DFT results

Formula  Space group  Theory  Remark  Result
c-Zr3N4  I-43d  DFT-r2SCAN  -  wavenumber ν̃ of the most intense IR line 256 1/cm; highest infrared intensity among the vibrational modes 5376 km/mol; total intensity of the IR-active modes 14878 km/mol; ω_LO,max 635 1/cm
GdAlO3  R-3c  DFT-r2SCAN  -  root mean square atomic displacement (Gd, ∥ c, 298 K) 0.078 angstrom; u_rms of Gd perpendicular to c at 298 K 0.065 angstrom; root mean square atomic displacement (Al, ∥ c, 298 K) 0.055 angstrom; u_rms of Al perpendicular to c at 298 K 0.055 angstrom; root mean square atomic displacement (O, ∥ c, 298 K) 0.084 angstrom; u_rms of O perpendicular to c at 298 K 0.074 angstrom
rhombohedral Cr1 Nb3 O24 P6  R3  r²SCAN+U  -  mean on-site force constant Φ_ii of Cr 375 N/m; mean on-site force constant Φ_ii of Nb 570 N/m; mean on-site force constant Φ_ii of P 991 N/m; mean on-site force constant Φ_ii of O 363 N/m
rhombohedral Cr1 O6 Sc2 V1  R3  PBEsol+U  without LO-TO splitting  maximum zone-center phonon frequency (no LO-TO splitting) 647 1/cm